B3LYP-D4/C-PCM run on NH3-assisted hydrolysis of the Si–N bond in the silicon nitride cluster model Si(NH2)3-N(SiH3)2 in aqueous solution, 3 further explicit waters, etchant at 1 mol/L, associative path (remark: this method missed its lab check; ωB97M-V's Si-N barriers are far below those from measured etch rates) finished: Gibbs energy rise at 25 °C (between the two points that set ωB97M-V's barrier) = 78.8 kJ/mol